Computed values

[r²SCAN+rVV10 with HSE06 band edges] ScBO3(10-11) (R-3c)/TiO2(101) (P42/mnm) heterostructure, coincidence cell 2: valence offset (film less substrate) = -0.279 eV, conduction offset (film less substrate) = 2.66 eV
[r²SCAN+rVV10 with HSE06 band edges] Co(0001) deposited on Sc2Si2O7(111): electron barrier = 2.48 eV
[HSE06] BaCaGeS4 in P21/m: computed least direct gap = 3.64 eV, computed band gap with spin-orbit coupling = 3.43 eV
[r2SCAN] amorphous HfO2/V3Ba interface (remark: a learned potential made the glass): work function of the parted electrode = 2.46 eV, unrelaxed work of separation = 2.37 J/m²
[r2SCAN] tetragonal Y2Si in I4/mmm, No. 139: bulk modulus = 67 GPa
[r²SCAN+rVV10] Al4C3(0001) (R-3m)/MgAl2O4(111) (Fd-3m): work of separation = 2.01 J/m², shortest distance across = 1.90 Å, interface dipole = 2.00 eV
[HSE06 + SOC] junction between In0.9375Al0.0625As0.875Sb0.125 and In0.375Al0.625As0.6875Sb0.3125 grown on GaSb(001): electron barrier from the first layer into the second = 0.786 eV, hole barrier from the first layer into the second = 0.0403 eV, computed first layer's gap = 0.250 eV, computed second layer's gap = 1.08 eV
[r2SCAN] orthorhombic Ba2MgAsP in Cmc21, No. 36: bulk modulus = 39 GPa
[r²SCAN+rVV10] PtS2 monolayer/Ag(100): unrelaxed work of separation = 0.882 J/m², spacing = 2.43 Å, work function of the contact = 4.34 eV, change of vacuum level on adding the sheet = 0.706 eV
[r²SCAN+rVV10] Ta2Si(112) (I4/mcm)/Ta2O5(100) (C2/c) (remark: this method failed a lab check: work of separation): work of separation = 2.03 J/m²
[r²SCAN+rVV10] P4mm BaTiO3(100) on Pbca ZnSb(100): work of separation = 0.372 J/m², shortest distance across = 3.01 Å, interface dipole = 0.534 eV
[r²SCAN+rVV10] Pm-3m BaNbO3(110) on F-43m CdS(110) (remark: this method failed a lab check: work of separation): work of separation = 1.28 J/m²
[r²SCAN+rVV10] Au(111) (Fm-3m)/Ta2Ni(110) (I4/mcm): work of separation = 4.15 J/m², shortest distance across = 2.72 Å, contact potential = 1.35 eV
[r²SCAN+rVV10] SrF2(111) (Fm-3m)/Ba4Ta2O9(0001) (P63/m): work of separation = 0.214 J/m², shortest distance across = 2.74 Å, interface dipole = 0.227 eV
[r²SCAN+rVV10] PtCoO2(01-12) (R-3m)/AgGaTe2(101) (I-42d) (remark: this method failed a lab check: work of separation): work of separation = 0.983 J/m²
[r2SCAN] Ba3V2O8 in R-3m: density = 5.16 g/cm³, energy above competing phases = -141 meV/atom, cohesive energy = 6.08 eV/atom; vs observed: density 5.14 g/cm³ (hexagonal, 298 K)
[r²SCAN+rVV10 with HSE06 band edges] R-3m Sr3V2O8(01-12) on Pnma GdGaO3(001) (remark: 4f levels left out): valence offset (film less substrate) = -0.722 eV, conduction offset (film less substrate) = -1.31 eV
[r²SCAN+rVV10] SrHg(111) (Pm-3m)/VIr3(111) (Pm-3m): work of separation = 2.62 J/m², shortest distance across = 2.83 Å, contact potential = -2.31 eV
[r²SCAN+rVV10 with HSE06 band edges] CsAuCl3(001) (I4/mmm)/ZnGa2S4(100) (I-4) heterostructure: valence offset (film less substrate) = 2.42 eV, conduction offset (film less substrate) = -0.312 eV
[r²SCAN+rVV10] Al(110) (Fm-3m)/GaAs(110) (F-43m): shortest distance across = 2.50 Å, interface dipole = -0.531 eV
[r²SCAN+rVV10] Fe3Si(110) (Fm-3m)/Fe4N(110) (Pm-3m): work of separation = 4.17 J/m², shortest distance across = 2.42 Å, contact potential = 0.846 eV
[r²SCAN+rVV10] Ni3S2(10-11) (R32)/CaF2(111) (Fm-3m), coincidence cell 2 (remark: this method failed a lab check: work of separation): work of separation = 0.336 J/m²
[r²SCAN+rVV10] Co2Si(001) (Pnma)/HgCdO2(11-1) (C2/m): shortest distance across = 1.65 Å, interface dipole = 0.191 eV
[r²SCAN+rVV10] NiAl(110) deposited on Zr-terminated CaZrO3(010): spacing = 2.17 Å